DFT results

[rev-vdW-DF2] Ni(NO)–NiSi(010) adsorption system (nickel/silicon surface termination, Miller indices in the b < a < c setting): shortest adsorbate-to-substrate Ni–Si bond distance = 2.20 angstrom, shortest Ni(adsorbate)–Ni(surface) bond length = 2.36 angstrom, shortest adsorbate-to-substrate N–Si bond distance = 1.76 angstrom, shortest adsorbate-to-substrate O–Si bond distance = 1.72 angstrom, intra-adsorbate Ni–N bond length = 1.88 angstrom, intra-adsorbate N–O bond length = 1.46 angstrom